Computed values

a ferroelectric Pca2_1 Hf₀.₅Zr₀.₅O₂(001) film sandwiched between W(110) electrodes under short-circuit conditions (8 cation planes thick, ordered alloy, bcc W strained to fit the film, abrupt single-domain model, polarization counted from cubic fluorite, with 1/2 H added for each outermost cation at its top interface, at the bottom electrode) was studied in r2SCAN+rVV10 (remark: this method missed its lab check; includes any change in the interface's bonding), where its change in electron barrier height on polarisation reversal (pointing away from the electrode minus towards it) equals -0.49 eV and its screening length λ_eff equals -0.038 angstrom.
Within DD-r2SCAN, Cu on Y's site in cubic Y2O3 (Ia-3) (on the Y site with 6 O neighbours at a mean 2.28 Å, net spin 2 μB at charge 0 and 1 μB at charge -1, in a metastable form at charge 0) is found to have an acceptor ionization energy (0/-) of 1.95 eV and an E_CBM - E(0/-) of 4.87 eV.
An O atom (bonded to 1 Ga and 2 Zn; 2.90 Å from the defect) at an O vacancy holding one H (charge +1; as H on metal; the missing O was bonded to 1 Ga and 2 Zn; nearest metals Zn at 1.7 Å, Zn at 2.0 Å, Ga at 2.9 Å, Ga at 3.0 Å and Ga at 3.4 Å) in amorphous Ga-Zn mixed oxide with a molar Ga-to-Zn ratio of 1:1 was studied in r²SCAN (remark: such values missed their lab check; a learned potential made the glass), where its ¹⁷O C_Q equals 4.86 MHz and its electric field gradient asymmetry parameter equals 0.14.
Within HSE06, O vacancy decorated with 2 H atoms near the amorphous ZrO₂/amorphous SiO₂ interface (in the amorphous ZrO₂, 1.2 Å away from interface 1) (remark: one site in one model) is found to have a total spin magnetization in charge state +2 of 0.00 μ_B.
trisilylamine adsorbed on hydroxylated hexagonal La2O3(0001), with 10.0 OH per nm² (associative (non-dissociative) adsorption at 0.83 nm⁻²) was studied in HSE06-D3//r2SCAN+rVV10 (remark: not checked against measurements; one of several forms of this termination; the surface is metastable, as it has a lower form; a bond of the surface opens), where its adsorption energy (negative if bound) equals -1.63 eV.
AlN, layered hexagonal, buckling suppressed by constraint, cation-site dopants Ca (8.33%) and Zr (8.33%) (wz (0001) in-plane lattice, ε∥ = +1%, 1 SQS, Al₄₀Ca₄Zr₄N₄₈) was studied in r2SCAN+rVV10, where its effective coordination number of N equals 3.5 and its average first-shell bond length of N equals 1.884 angstrom.
Within r²SCAN, an O atom (bonded to 4 In; to 3 In without the defect; 3.35 Å from the defect) at an O vacancy (charge +2; the missing O was bonded to 2 In and 1 Ga; nearest metals Ga at 2.0 Å, In at 2.3 Å, In at 2.5 Å, Ga at 2.7 Å and In at 3.0 Å) in amorphous In-Ga oxide (In:Ga = 2:1) (remark: not checked against measurements; a learned potential made the glass; without the cell's charged background, about 0.2 eV higher per unit of positive charge; with the core hole its sign may differ) is found to have an O 1s binding energy shift in the initial-state approximation, relative to the O mean in the pristine film of 0.10 eV and a defect-induced initial-state shift in the O 1s binding energy of the same atom of 0.50 eV.
Within r2SCAN+rVV10//rev-vdW-DF2, CH₃CH₂I* → CH₂CH₂I* + H* on Ru(0001) precovered with 2.9 tmm nm⁻² (1.02 nm² cell, tmm: trimethylenemethane) (remark: the same calculation in rev-vdW-DF2 missed its lab check on clean surfaces' barriers; an adsorbed state may be short-lived; further bonds break past the saddle) is found to have a reverse activation barrier from the separately adsorbed products of 0.34 eV.
An O atom (neighbours Zn at 1.98 Å (which has 4 O), In at 2.05 Å (4 O), In at 2.22 Å (6 O); 2.28 Å from the defect) at an O vacancy (charge +2; the missing O was bonded to 3 In and 1 Zn; nearest metals Zn at 2.1 Å, In at 2.2 Å, In at 2.4 Å, In at 2.6 Å and In at 3.5 Å) in amorphous In-Ga-Zn oxide (In:Ga:Zn = 2:1:3) was studied in HSE06 ΔSCF on r2SCAN geometries (remark: not checked against measurements; a learned potential made the glass; includes a lasting rearrangement of the glass; without the cell's charged background, about 0.2 eV higher per unit of positive charge), where its O 1s core-level binding energy shift relative to the O average in the defect-free film equals 0.42 eV.
Within optB88-vdW//rev-vdW-DF2, bond scission in Si₃H₈* to give SiH₃SiH₂* and SiH₃* on Si-terminated NiSi₂(111) with a pre-existing Ni adlayer of 15.6 atoms per nm² (surface cell area 1.15 nm²) (remark: the same calculation in rev-vdW-DF2 missed its lab check on clean surfaces' barriers; the barrier may be far too high, as the path may not begin at the reactant's lowest pose; the saddle is mainly another motion than the bond's breaking; it binds differently on the clean surface) is found to have a difference in gas-referenced transition-state energy between the covered and clean surfaces (covered − clean) of -2.40 eV.
Within r2SCAN+rVV10, the ligand transfer O* + SOF2 → O-SOF* + F*, which hands F to a top Hf atom (originally bonded to 6 O) on bare (1̄11) surface of monoclinic HfO₂ (1.31 nm² surface cell) is found to have an interatomic F-Hf distance in the activated complex (bond made by the reaction) of 2.14 angstrom, an interatomic S-O distance in the activated complex (bond made by the reaction) of 1.71 angstrom, a r(S-F) at the TS, bond broken of 1.98 angstrom and a lower bound on the imaginary frequency of the transition state of 128 1/cm.
A C atom (in C12H10Co2O6; bonded to H, 2 C and 2 Co) of reacted dicobalt hexacarbonyl tert-butylacetylene (rearranged) on pristine AlN (101̄0) facet (at a coverage of 0.59/nm²) was studied in r2SCAN+rVV10 (remark: other products may be lower), where its bond distance R(C–H) equals 1.09 angstrom, its shortest C–C bond length equals 1.43 angstrom, its longest C–C bond length equals 1.46 angstrom, its shortest C-Co bond distance equals 2.09 angstrom, its d_max(C–Co) equals 2.14 angstrom and its height above the topmost non-hydrogen atom of the adsorbate-free surface equals 3.8 angstrom.
One triplet O2 molecule in amorphous TiO2 (at one cell's bottleneck, centred 1.75 Å from the nearest atom of the undisturbed glass, closest contact O to O 2.00 Å) was studied in r2SCAN+rVV10 (remark: not checked against measurements; a learned potential made the glass; bonds of the glass change; the search can miss sites where the gas takes an electron or reacts; what the saddle joins is unconfirmed; the gas is partly an ion, which semilocal DFT favours; some of the gas's spin passes to the glass; a lower path may be missing; the top is approximate, as no saddle converged), where its ETS − E_gas for permeation (TS: highest point of the easiest path through the glass, gas: free-gas reference state) equals 3.48 eV, its overall diffusion barrier along the optimal minimum-energy path (MEP) through the glass, referenced to the lowest-energy site equals 2.61 eV and its ZPE correction to the permeation barrier equals 0.06 eV.
the gas-phase dissociative ionization e⁻ + SiCl3(NHtBu) → SiCl2(NHtBu) + Cl⁺ + 2 e⁻ was studied in CCSD(T)//ωB97X-D3(BJ) (remark: not checked against measurements), where its 0 K thermochemical threshold energy equals 17.67 eV.
Within DD-r2SCAN, a F_O-Sr_La pair in rhombohedral LaAlO₃ (R3̄c, No. 167) (ground-state configuration in each charge state) (remark: rough, as the host's stress is far from linear; depends on the cell's size; not checked against measurements) is found to have an Ω_rel at q = 0 of 0.4 Å^3, a rate of change of formation energy with (001) in-plane biaxial tensile strain at charge 0 of 127 meV/%, a strain derivative of the defect formation energy for uniaxial stress along [100] (tensile strain positive), charge state 0, minimum over defect orientations of 30 meV/% and a rate of change of the formation energy with uniaxial-stress tensile strain along [100], q = 0, highest value over orientations of 30 meV/%.
Within PBEsol, Pd (Fm3̄m, No. 225) (fully relaxed (111)[1̄1̄2] shear deformation) (remark: past the first instability in r2SCAN) is found to have a τ_true at shear strain γ = 31.5% of 8.14 GPa.
Within TASK, an As vacancy near the interface of HfO2 on GaAs(110) (0.9 Å into the GaAs from interface 1, the upper (110) face of GaAs against HfO2, at a site bonded to 3 Ga + 1 Hf) (remark: one site in one model; a metastable level in HSE06; the same calculation in HSE06 missed its lab check) is found to have a (+3/+2) charge transition level above the VBM of GaAs of 0.03 eV.
Within LDA, vacancy-compensated Eu-doped Pca2₁ Hf₀.₅Zr₀.₅O₂, Eu on 12.5% of cation sites and vacancies on 3.12% of O sites (σ = 0, Hf₁₄Zr₁₄Eu₄O₆₂ SQS (one configuration), lowest path found for P reversal of 32 f.u., no constraint on the path) (remark: not checked against measurements) is found to have a barrier height for polarization switching of 68.5 meV per formula unit.
A Zn atom (bonded to 4 O; 3.01 Å from the defect) at an O vacancy (charge +2; the missing O was bonded to 1 Ga and 3 Zn; nearest metals Zn at 2.0 Å, Zn at 2.4 Å, Zn at 2.6 Å, Ga at 2.6 Å and Zn at 3.0 Å) in amorphous Ga-Zn mixed oxide with a molar Ga-to-Zn ratio of 1:5 was studied in HSE06 on r2SCAN geometries (remark: such values missed their lab check; a learned potential made the glass), where its ⁶⁷Zn NQCC (C_Q) equals -25.2 MHz.
Within binary-encounter-Bethe (BEB) theory on G0W0 levels//ωB97X-D3(BJ), gaseous TaMeCl (name: chloro(methyl)tantalum) (remark: not checked against measurements; a ground state's spin is unsure) is found to have a total ionisation cross section σ_ion for 8 eV electrons of 0.163 Å², a total ionisation cross section σ_ion for 10 eV electrons of 0.875 Å², a total ionisation cross section σ_ion for 12 eV electrons of 1.76 Å², a total ionisation cross section σ_ion for 15 eV electrons of 3.78 Å², a total ionisation cross section σ_ion for 20 eV electrons of 6.93 Å² and a total ionisation cross section σ_ion for 30 eV electrons of 10.6 Å².
Within r2SCAN+rVV10, non-polar orthorhombic (Pbcn) Hf0.5Zr0.5O2 with Sc on 6.25% of the cation sites and W on 3.12% of the cation sites (stress-free, one quasi-random Zr15Hf14Sc2WO64 cell) is found to have an effective coordination number of Sc of 5.9, an average first-shell bond length of Sc of 2.106 angstrom, an effective coordination number of Hf of 5.7, an average first-shell bond length of Hf of 2.076 angstrom, an effective coordination number of Zr of 5.8 and an average first-shell bond length of Zr of 2.095 angstrom.
an isolated slab of 6 cation layers cleaved from bulk rutile GeO₂ (P42/mnm) along the (110) plane (p(2×1), clean surfaces, 2 substitutional Al at Ge sites with 1 O vacancy per 36 Å² cell, dopants in the middle of the film) was studied in r2SCAN on r2SCAN+rVV10 geometries (remark: not checked against measurements), where its solution energy (taking up corundum and giving off rutile GeO2) equals 0.720 eV per Al and its doping-induced change in vacuum-level offset (absolute value) equals 0.05 eV.
oxygen vacancy (V_O) in amorphous indium gallium zinc oxide with In:Ga:Zn = 3:1:1 was studied in HISS + transition-state theory with r2SCAN prefactors (remark: a learned potential made the glass; not checked against measurements), where its σEa of the defect diffusion coefficient over samples, charge +2, 100 to 400 °C equals 0.27 eV.
Al₃Sc (Pm3̄m, No. 221) (L12 structure, P = 4 GPa held constant, [100] uniaxial tension, other stresses relaxed, stress and strain zeroed at the hydrostatic state) was studied in r²SCAN, where its transverse strain perpendicular to the loading direction and to [010] at 1% tensile strain equals -0.2 %, its transverse strain perpendicular to the loading direction and to [010] at 2.5% tensile strain equals -0.4 %, its transverse strain perpendicular to the loading direction and to [010] at 5% tensile strain equals -0.8 %, its transverse strain perpendicular to the loading direction and to [010] at 7.5% tensile strain equals -1.1 %, its transverse strain perpendicular to the loading direction and to [010] at 10% tensile strain equals -1.5 % and its transverse strain perpendicular to the loading direction and to [010] at 12.5% tensile strain equals -1.8 %.
Within r2SCAN+rVV10//rev-vdW-DF2, the reaction SiH2I2* → SiH2I* + I* on Si-terminated CoSi2(111) precovered with 9.0 Cl per nm² (1.12 nm² cell) (remark: the same calculation in rev-vdW-DF2 missed its lab check on clean surfaces' barriers; the surface itself rearranges; may include a further rebuilding of the surface; only an estimate, as no saddle converged) is found to have an activation barrier relative to the adsorbed reactant of 2.96 eV, a transition-state energy relative to the gas-phase reactant of 2.56 eV and a difference in gas-referenced transition-state energy between the covered and clean surfaces (covered − clean) of 2.85 eV.
[WO₃(C₆H₄NO₂)(OH)]²⁻ in aqueous solution (distorted octahedral, singlet, ligand bound by 1 carboxyl O and 1 ring N; ligand, in any protonation state: picolinate) was studied in B3LYP-D4/C-PCM with no outer waters, where its internuclear distance between the most positively charged H and the O bonded to it equals 0.967 angstrom, its zero-point energy equals 301.6 kJ mol⁻¹ and its tungsten coordination number (CN) equals 6.
a free-standing (100) film of 8 cation layers cut from tetragonal (P42/nmc) Hf0.5Zr0.5O2 (indexed on a 3.6 × 3.6 × 5.2 Å cell, Hf and Zr in alternate planes, with 1 H2O taken up on each face per 37 Å² cell) was studied in one-shot HSE06 on r2SCAN+rVV10 orbitals and geometries (remark: the same calculation in r2SCAN+rVV10 missed its lab check; the bare film is only metastable; it may have no barrier to the lower form; only metastable), where its total-energy change on adsorption per H₂O added to the pristine slab (negative if stabilizing) equals -2.098 eV.
the aqueous cleavage of the Si-O bond of Si(OH)2F-OSiH3 (a cluster model of SiO2) by HF2⁻ (no further explicit waters, etchant at 1 mol/L, associative path) was studied in ωB97M-V/SMD//B3LYP-D4 (remark: this method missed its lab check; with so few waters the barrier may be far off), where its overall free-energy barrier ΔG‡ (25 °C, largest climb from the reactants or any earlier minimum) equals 34.0 kJ mol⁻¹, its log10 k (Eyring, per bond, k in s⁻¹, 25 °C, 1 M etchant) equals 6.8 and its log_10 of the per-bond second-order Eyring rate constant (M⁻¹ s⁻¹) at 25 °C in the dilute limit equals 8.7.
Within RPBE+D4, Al diffusion along the coincidence interface of Cu(111) with two sheets of graphene (graphene strained by -1.5% and -1.5% to fit a 12:13 surface-cell match at 16.1° rotation) (remark: the same calculation in r2SCAN missed its lab check; an idealized interface; its electronic state is unsure; its dispersion energy is unsure) is found to have a minimum activation energy over directions, referenced to bulk diffusion of -0.55 eV and an activation energy in the easiest direction minus the bulk value, plus the segregation energy of -0.62 eV.
Within HSE06 on r2SCAN+rVV10 geometries, orthorhombic antipolar Hf₀.₅Zr₀.₅O₂ (space group No. 61, Pbca) containing yttrium on 12.5% of its cation sites and charge-balancing oxygen vacancies on 3.12% of its O sites (on a (111) polar-phase template at +2% epitaxial strain, in its own energetically favored orientation, one Hf₁₄Zr₁₄Y₄O₆₂ quasirandom configuration) (remark: not checked against measurements; the polar phase is strongly distorted) is found to have a shift of the highest occupied level from its position in the polar Pca2_1 film, using anion alignment of -0.10 eV and a CBM position referenced to the CBM of the polar Pca21 film, using anion alignment of 0.01 eV.
single V atom on a suspended 1T-PtSe₂ monolayer containing a single Pt vacancy (as adsorbed, bottom-side approach) was studied in r2SCAN+rVV10, where its Bader charge of V equals 1.20 e, its V magnetic moment (Hirshfeld) equals 2.34 μ_B, its net spin moment equals 3 μ_B, its shortest V–Pt interatomic distance equals 2.45 angstrom and its shortest V–Se interatomic distance equals 2.47 angstrom.
a single Zn adatom at a square-microfacet (A-type) step on the Al(111) surface was studied in transition-state theory on r2SCAN+rVV10 (remark: this method missed its lab check on barriers; only a scale, as the barrier is under 3 kT), where its hop frequency per pathway on the terrace at 25 °C equals 2.9e+11 s⁻¹, its hop frequency per pathway on the terrace at 100 °C equals 4e+11 s⁻¹, its hop frequency per pathway on the terrace at 250 °C equals 5.8e+11 s⁻¹ and its hop frequency per pathway on the terrace at 400 °C equals 7.2e+11 s⁻¹.